1. 1T-VS2: BEEF-vdW (remark: doubtful: it relaxed to a cell whose proportions differ from the given one's by over 8%) DOS within ~0.4 eV of E_F 0.579 states/eV per atom, DOS spin polarization near E_F 10.87 %, maximum local spin moment 0.664 Bohr magnetons
2. NiHfAs2, slab model of the (001) surface, about 13 Å thick, orientation given in the ordered crystal's axes, with phosphorus in place of the outermost arsenic: DFT-HSE06 E_vac − E_F 4.6 eV
3. Co2Ag2CuRu [C2/m]: DFT-HSE06 calculated energy gap 0.0 eV
4. La8Pd2Se2S3O [C2/m, monoclinic]: MACE-MPA-0 (machine-learned potential) ΔE_f -1.8 eV/atom
5. In3Ga2N5 [I-4m2, tetragonal], Al replacing Ga, 1 out of 10: DFT-HSE06 calculated largest eigenvalue gap in the neighborhood of the Fermi level 1.196 eV, calculated ε(lowest unoccupied) − ε(highest occupied) 1.196 eV
6. SiGe [P2_1/m, monoclinic], neutral Ge vacancy defect (site 1 of 3), in the germanium-rich limit, using a cell of 48 atoms: N12 (remark: doubtful: it includes the strain energy of another functional's geometry) formation energy 4.3 eV
7. In7GaAs8 [P2, monoclinic], Sn replacing As (site 4 of 4), 1 out of 16: DFT-PBEsol (remark: doubtful) substitution energy 1.2 eV
8. Li2Cu2TeO6 [C2/m, monoclinic], neutral Cu vacancy defect, 33-atom supercell: DFT-r2SCAN total spin magnetic moment of the cell 1 Bohr magnetons, maximum local spin moment 0.666 Bohr magnetons